Computed values

Q: What does LDA give for ZrZnIn in P63/mmc?
A: The density of electronic states g(E) within roughly 0.2 eV on either side of the Fermi level is 0.848 states/eV per atom.

Q: What does r2SCAN-L give for AgPd in Pmmn, orthorhombic (on the lattice of AuAg)?
A: The density of electronic states g(E) within roughly 0.2 eV on either side of the Fermi level is 0.591 states/eV per atom and the average v<sub>F</sub> is 3.810 10⁵ m/s.